Simulation summary

crystal & case & theory & remark & isotropic hyperfine parameter A$_{iso}$ of ¹⁴N [MHz] & nitrogen-14 anisotropic hyperfine parameter (A∥ − a)/2 [MHz] & ¹⁴N nuclear quadrupole coupling constant [MHz] & EFG asymmetry parameter η & local spin population from Voronoi analysis [electrons] & site-projected net spin of s character (PAW sphere) [electrons] \\
\hline
β-silicon nitride & silicon-site iron (Fe$_{Si}$), charge +1, spin 5/2, about Cs symmetry, nucleus: N with 2 Si at 1.70 to 1.72 Å and 1 Fe at 1.84 Å, 1.84 Å from the atom with the most spin, mean of 2 alike & hybrid DFT (HSE06) & a state with opposed spins is lower; not HSE06's ground state & 2.94 & 1.18 & -1.16 & 0.38 & 0.138 & 0.006 \\